Calculated properties

cyclo[C(CH2CH3)(O)CHCHCHCHCH](ads) + O(ads) → cyclo[C(CH2CH3)(O)CHCCHCHCH](ads) + OH(ads) on Ru(0001); RPBE//rev-vdW-DF2; activation barrier from the separately adsorbed reactants 1.79 eV
H transfer from adsorbed HCOOH to adsorbed acac, giving Hacac* + HCOO*, on Mo(110), Hacac: acetylacetone (enol), acac: acetylacetonate; RPBE//rev-vdW-DF2; activation barrier from the separately adsorbed reactants 0.62 eV
the reaction CCCHO* + O* → CCCO* + OH* on Cu(111); r²SCAN+rVV10//rev-vdW-DF2 (remark: the same calculation in rev-vdW-DF2 missed its lab check); activation barrier from the separately adsorbed reactants 1.07 eV
elementary step Al(CH3)3* + TaBr5* → Al(CH3)3Br* + TaBr4* on Al-terminated Al3Ta(110); rev-vdW-DF2 (remark: this method missed its lab check; close to its periodic image, so may depend on the cell's size; only an estimate, as no saddle converged; further bonds break past the saddle); activation barrier from the separately adsorbed reactants 0.57 eV
the reaction Al(N(CH3)2)3* + IrCl(CO)3* → Al(N(CH3)2)3Cl* + Ir(CO)3* on Al/Ir-terminated IrAl(110); optB88-vdW//rev-vdW-DF2 (remark: the same calculation in rev-vdW-DF2 missed its lab check; a much lower path may exist); activation barrier from the separately adsorbed reactants 1.32 eV
the reaction CH2CHCO* + O* → CHCHCO* + OH* on Rh(111); RPBE//rev-vdW-DF2; activation barrier from the separately adsorbed reactants 1.51 eV
elementary step WBr5* + Al* → WBr4* + AlBr* on W(110); RPBE//rev-vdW-DF2 (remark: the saddle has no imaginary mode on a rigid slab; close to its periodic image, so may depend on the cell's size; a lower minimum lies just before the saddle; further bonds break past the saddle; the top lies below the separated reactants or products); activation barrier from the separately adsorbed reactants -0.04 eV
reaction (MeCp)* + O* → cyclo[C(CH2)CHCHCHCH]* + OH* on Ir(211); rev-vdW-DF2 (remark: this method missed its lab check); activation barrier from the separately adsorbed reactants 1.42 eV
WOCl4* + SiH3* -> WOCl3* + SiH3Cl* on Si-terminated tetragonal WSi2 (112); RPBE//rev-vdW-DF2 (remark: further bonds break past the saddle); activation barrier from the separately adsorbed reactants 1.39 eV
reaction Al(CH3CH(CH2)CH3)3Br* + TiBr3* → Al(CH3CH(CH2)CH3)2Br* + Ti(CH3CH(CH2)CH3)Br3* on Al-terminated γ-TiAl(110); RPBE//rev-vdW-DF2 (remark: may include the slab's own magnetism); activation barrier from the separately adsorbed reactants 1.19 eV
ALD surface step RhH* + H* → Rh* + H2* on the Al/Rh-terminated RhAl(110) slab; rev-vdW-DF2 (remark: this method missed its lab check; only an estimate, as no saddle converged); activation barrier from the separately adsorbed reactants 1.35 eV
elementary step CH3CHCO* + O* → CH2CHCO* + OH* on Co(0001); r²SCAN+rVV10//rev-vdW-DF2 (remark: the same calculation in rev-vdW-DF2 missed its lab check); activation barrier from the separately adsorbed reactants 1.24 eV
reaction Ir(acac)* + H* → Ir* + Hacac* on Si-terminated IrSi(011) (axes b < a < c), Hacac: acetylacetone (enol), acac: acetylacetonate; r²SCAN+rVV10//rev-vdW-DF2 (remark: the same calculation in rev-vdW-DF2 missed its lab check); activation barrier from the separately adsorbed reactants 1.81 eV
the reaction Ta((CH3)3CN)(N(CH3)2)3(NH)* + H* → Ta((CH3)3CN)(N(CH3)2)2(NH)* + HN(CH3)2* on N-terminated ε-TaN(10-11); rev-vdW-DF2 (remark: this method missed its lab check; a much lower path may exist); activation barrier from the separately adsorbed reactants 2.53 eV
reaction Ti(N(CH3)2)* + H* → Ti* + HN(CH3)2* on Al-terminated Al3Ti(110); optB88-vdW//rev-vdW-DF2 (remark: the same calculation in rev-vdW-DF2 missed its lab check; the program warned about an electronic state; a lower minimum lies just before the saddle); activation barrier from the separately adsorbed reactants 1.49 eV
conversion of adsorbed Ti(NH)Br2 and adsorbed hydrogen into adsorbed Ti(NH)Br and adsorbed HBr on N/Ti-terminated TiN(100); r²SCAN+rVV10//rev-vdW-DF2 (remark: the same calculation in rev-vdW-DF2 missed its lab check; freeing the products takes more than this barrier; only an estimate, as no saddle converged; a reactant or product has no intact minimum); activation barrier from the separately adsorbed reactants 2.49 eV